Simulation summary

We ran PBE+D3(BJ) on a 2D slab of WCu2S2Se2 [Cmm2] (1-layer) and found that its cleavage energy is 0.39 J/m2.
When corundum-type Ti2O3 is calculated with GGA-PBE, the energy of formation is -2.90 eV/atom. In the lab, Ti2O3 (R-3c) shows a formation enthalpy of -1520 kJ/mol, or -3.151 eV/atom (298 K).